Cs2La3Ga5Si4 (C2/m, #12); r2SCAN+rVV10; net moment 0.00 μB/atom
Mn2Fe5AuN7 (R3m); r2SCAN (remark: the magnetic order is undecided); net moment 0.59 μB/atom